Calculations on tetragonal BaSrW₂O₈ (#119) with r²SCAN-L (remark: doubtful) yield a hole effective mass m_h* harmonically averaged over directions of 2.655 m_0.

Calculations on orthorhombic Cs₂InP (#38) with r2SCAN meta-GGA yield a hole effective mass m_h* harmonically averaged over directions of 1.585 m_0.

With DFT (PBEsol), we obtain for monoclinic Be₂Zn₄Se₂Te₃S (#8) a hole effective mass m_h* harmonically averaged over directions of 0.265 m_0, an arithmetic mean of the Voigt and Reuss shear moduli of 32.04 GPa, an E_VRH of 82.01 GPa, a max. Γ phonon freq. (computed cell) of 531.4 1/cm, an alloy formation enthalpy from the P3m1 parent compounds BeZn₂SeTe₂ and BeZn₂SeS₂ of 5.024 meV atom⁻¹ and a Poisson's ratio (Voigt–Reuss–Hill average) of 0.280.

With TASK, we obtain for tetragonal RbNaLi₂Se₂ (#99) (remark: doubtful) a hole effective mass m_h* harmonically averaged over directions of 1.149 m_0.

Calculations on trigonal Ce₂N₂Te (#164) with DFT (PBEsol) yield a hole effective mass m_h* harmonically averaged over directions of 0.942 m_0, an arithmetic mean of the Voigt and Reuss shear moduli of 51.54 GPa, an E_VRH of 132.4 GPa, a c11 of 167.9 GPa and a c12 of 84.51 GPa.

Calculations on monoclinic Sc₂Si₂Se₇ (#12) with DFT (PBEsol) (remark: doubtful: the gap is so narrow that the bands may be inverted) yield a hole effective mass m_h* harmonically averaged over directions of 0.390 m_0.

With r²SCAN+D3(BJ), we obtain for K2SbBr5 (C2) a hole effective mass m_h* harmonically averaged over directions of 1.309 m_0.

With r2SCAN meta-GGA, we obtain for monoclinic BaGaTaO₅ (#15) a hole effective mass m_h* harmonically averaged over directions of 2.792 m_0.

Calculations on rhombohedral Al₂B₃P₄As (#160) with r2SCAN meta-GGA yield a hole effective mass m_h* harmonically averaged over directions of 0.394 m_0.

With r2SCAN meta-GGA, we obtain for tetragonal Zn₂AsI (#122) (remark: doubtful) a hole effective mass m_h* harmonically averaged over directions of 0.304 m_0.

Calculations on tetragonal BaAg₂SiSe₄ (#121) with TASK yield a hole effective mass m_h* harmonically averaged over directions of 0.459 m_0.

With r2SCAN meta-GGA, we obtain for monoclinic CsLiTeBr₄Cl₂ (#5) (remark: doubtful) a hole effective mass m_h* harmonically averaged over directions of 5.308 m_0.

With GAM, we obtain for tetragonal LuTaO₄ (#88) a hole effective mass m_h* harmonically averaged over directions of 2.086 m_0.

With DFT-LDA, we obtain for tetragonal MgCd₂HgSe₄ (#121) a hole effective mass m_h* harmonically averaged over directions of 0.168 m_0.

With SCAN, we obtain for monoclinic K₂Na₂SiO₄ (#12) (remark: doubtful) a hole effective mass m_h* harmonically averaged over directions of 1.051 m_0.

With DFT (PBEsol), we obtain for cubic LiNbRhIn (#216) a hole effective mass m_h* harmonically averaged over directions of 0.284 m_0, an arithmetic mean of the Voigt and Reuss shear moduli of 71.74 GPa, an E_VRH of 186.2 GPa, a c11 of 215.8 GPa and a c12 of 122.0 GPa.